DFT results

compound, space group, functional, V/N [Å3/atom]
MgHfN2, P3m1, DFT (PBEsol), 12.3